LAK run on SnPtSSe3 in C2/m (remark: doubtful: it includes the strain energy of another functional's geometry) finished: formation energy per atom = -0.39 eV/atom
PET-OMat-S (machine-learned potential) run on monoclinic ordered TiGe0.5Si1.5 in C2, monoclinic finished: formation energy per atom = -0.50 eV/atom
PBEsol+D3 run on tetragonal barium tin tetrafluoride in P4/nmm, tetragonal (remark: doubtful: it includes the strain energy of another functional's geometry) finished: formation energy per atom = -3.12 eV/atom
PBEsol run on Sr2ZrTiO6 in I4/m finished: formation energy per atom = -3.30 eV/atom
rSCAN run on chromium silicon tritelluride, 2D sheet (remark: doubtful: it includes the strain energy of another functional's geometry) finished: formation energy per atom = -0.31 eV/atom
r2SCAN run on mullite-type Bi2Al4O9 finished: formation energy per atom = -2.71 eV/atom
PET-OMat-S (machine-learned potential) run on monoclinic Pt3NiSi4 in Cm, monoclinic finished: formation energy per atom = -0.62 eV/atom
PBEsol run on rhombohedral Ba2HF3 in R3m, rhombohedral finished: formation energy per atom = -3.02 eV/atom